DFT results

[rVV10] VHf2S2Se4 [C2], on the lattice of SnHf2S2Se4 (remark: without LO-TO splitting): highest Γ-point phonon frequency = 292 cm-1
[PBEsol] NiAu4Cu2 [I4/mmm]: C33 = 166.7 GPa, C44 = 76.79 GPa, Poisson's ratio from the Hill-averaged bulk and shear moduli = 0.355, polycrystalline longitudinal sound velocity = 3.900 km/s, isotropic aggregate V_S = 1.847 km/s, elastic-constant Debye temperature T_D = 248.5 K
[optB86b-vdW] Cd1 O3 Sn1 [R3c]: m_h* (harmonic average over directions) = 2.095 mₑ
[PBEsol] ordered PdTe1.75Se0.25 [P3m1]: heat of formation = -0.4 eV atom⁻¹
[r2SCAN+SOC] Ca2Au [Cmce], -0.5% uniaxial strain along [100]: mean atomic volume = 34 Å3/atom
[Stillinger-Weber (force field)] ordered Cd0.25Zn0.75Se0.75Te0.25 [P3m1], uniaxial strain ∥ [11-20]: +1.5%: strain energy = 1.510 meV atom⁻¹, uniaxial stress (tension positive) = 1.271 GPa
[r2SCAN] MnRh2Ga [Fm-3m], +1.5% uniaxial strain along [001], other dimensions held: lowest zone-centre optic mode frequency (negative when imaginary) = 177.5 cm-1
[PET-MAD-S 1.6 (machine-learned potential)] Ge1 Sc1 Te1 [P4/nmm]: lowest zone-centre optic mode frequency (negative when imaginary) = 74.31 cm-1
[EAM (force field)] Au1 Pd2 Pt1 [P4/mmm], lattice parameters set to Pd2CoAu values: lowest zone-centre optic mode frequency (negative when imaginary) = 81.30 cm-1
[HSE06+BSE] GeC7 [P-43m]: index of refraction at 589 nm (excitons included) = 2.556
[MS-PBEl] MgZr3N [Pm-3m]: heat of formation = -0.7 eV atom⁻¹
[PBEsol+D3(BJ)] SrSnSeO6 [P312] (remark: doubtful): m_h* (harmonic average over directions) = 4.044 mₑ
[vdW-DF3-opt1] Ge1 Sb1 Te3 [R3m]: mean atomic volume = 30 Å3/atom
[SOGGA] K5H4Cl [Immm]: CBM effective mass = 0.61 mₑ
[HSE06] Cd1 O4 Sc2 [P-42m], lattice parameters set to CdGa2O4 values (remark: doubtful: two programs disagree under PBEsol): lowest zone-centre optic mode frequency (negative when imaginary) = 48.01 cm-1
[MACE-MPA-0 (machine-learned potential)] In2 Nb5 V1 [I4/mmm]: G_H = 46.55 GPa, E_Hill = 124.4 GPa, maximum zone-centre phonon frequency ω_max of the modelled cell = 182.2 cm-1, E_mix (ref. Nb3In and V3In, both P4/mmm) = 10.41 meV atom⁻¹, Poisson's ratio from the Hill-averaged bulk and shear moduli = 0.336, polycrystalline longitudinal sound velocity = 4.758 km/s
[HSE06] Ag1 Br3 I1 K3 [Cm]: theoretical bandgap energy = 3.9 eV
[optB88-vdW] S1 Sc2 Se2 [C2/m] (remark: doubtful: it includes the strain energy of another functional's geometry): heat of formation = -1.9 eV atom⁻¹
[rMS-RPBEl] Ta2IrCo5 [Amm2]: density of states N(E) averaged over approximately E_F ± 0.2 eV = 0.753 states/eV per atom
[MACE-MPA-0+D3(BJ) (machine-learned potential)] α-N [Pa-3]: mean atomic volume = 23 Å3/atom
[PBEsol] ordered Ba0.25Sr0.5Ca0.25Te [Cmmm]: theoretical smallest valence-to-conduction band gap at the same k-point = 1.419 eV
[r2SCAN+D4] LaLuCu2O2Se2 [P4mm], +1% biaxial strain in the (100) plane: mean atomic volume = 17 Å3/atom
[rVV10] Cd1 Se1 Sn1 Te1 [P63mc]: heat of formation = -0.3 eV atom⁻¹
[SCAN+rVV10] K4SiGeSb4 [I222]: CBM effective mass = 0.73 mₑ
[r2SCAN] ordered In0.8Al0.2P0.6As0.4 [R3m]: heat of formation = -0.4 eV atom⁻¹
[r2SCAN+D3(BJ)] Al1 In1 Mg1 O4 [Imma]: CBM effective mass = 0.33 mₑ
[PET-OMat-S (machine-learned potential)] Hg1 Na2 Te2 [P21/m], lattice parameters set to In2HgTe2 values: lowest zone-centre optic mode frequency (negative when imaginary) = -147.8 cm-1
[MS-PBEl] Al3 V2 [C2/m]: theoretical bandgap energy = 0.0 eV
[LDA] ordered Rb0.5Li0.5O [P63/mmc]: lowest zone-centre optic mode frequency (negative when imaginary) = -136.6 cm-1, average high-frequency dielectric constant = 3.104, n_∞ (orientational average) = 1.762, Δn (n_e − n_o) = 0.198
[r2SCAN] Co3 Fe4 Ni1 [Im-3m]: magnetization M = 2.3 μ_B/atom
[vdW-DF3-opt2] zinc-blende GaN [F-43m]: theoretical bandgap energy = 1.6 eV; vs experiment: band gap 3.3 eV (zincblende, low temperature)
[PBEsol] ordered AuIn0.5Al0.5SSe [C2]: lowest zone-centre optic mode frequency (negative when imaginary) = 19.12 cm-1, average high-frequency dielectric constant = 8.555, n_∞ (orientational average) = 2.925